First-principles data

- InGa3Al3As7 (R3m): r²SCAN+D3(BJ)-ATM+SOC calculated band gap Eg 0.74 eV